DFT results

## GeSi2N4 in Pm, monoclinic, Sb_{Ge} (site 1 of 2), 1 in 4
SevenNet-0 (machine-learned potential) results
substitutional energy: 2.72 eV

## CoAgAl2 in P4/mmm, tetragonal, Zn_{Al}, 1 in 16
DFT (r2SCAN) results
substitutional energy: 0.61 eV

## WMoSe4 in P-6m2, hexagonal, Nb_{Mo}, under -1.2% of biaxial strain in the (0001) plane, 1 in 4
PBE+D3(BJ) results
substitutional energy: -0.32 eV

## Ga5AlAs6 in P3m1, trigonal, Pb_{Ga} (site 5 of 5), 1 in 15
r²SCAN+rVV10 results
remark: doubtful: it includes the strain energy of another functional's geometry
substitutional energy: 1.86 eV

## orthorhombic CoTe2 in Pnnm, Zn substituting for Co, 1 in 8
DFT (LDA) results
remark: doubtful: it includes the strain energy of another functional's geometry
substitutional energy: 0.43 eV

## HfTiO4 in I-4m2, tetragonal, Zr_{Hf}, 1 in 5
PET-OMat-S+D3(BJ) (machine-learned potential) results
substitutional energy: 0.43 eV

## WTe2, Sc_{W} in a sheet, 1 in 12
PET-OMat-S (machine-learned potential) results
substitutional energy: -1.86 eV

## Ge3N4 in I-43d, cubic, C_{N}, 1 in 16
MACE-MPA-0+D3(BJ) (machine-learned potential) results
substitutional energy: 2.28 eV

## Sc3Ga2N5 in C2/m, monoclinic, O_{N} (next to 3 Ga and 3 Sc), 1 in 15
DFT (PBEsol) results
substitutional energy: -2.58 eV

## MgCuO2 in P21/m, monoclinic, Ga_{Cu} (site 2 of 2), 1 in 8
DFT (r2SCAN) results
substitutional energy: -2.82 eV

## TaNbN2 in P-6m2, hexagonal, Bi_{Ta}, 1 in 9
DFT (PBE) results
remark: doubtful: it includes the strain energy of another functional's geometry
substitutional energy: 6.11 eV

## Hf2W2C3 in R-3m, rhombohedral, N_{C} (next to 3 Hf and 3 W), 1 in 12
MACE-MPA-0 (machine-learned potential) results
substitutional energy: -0.89 eV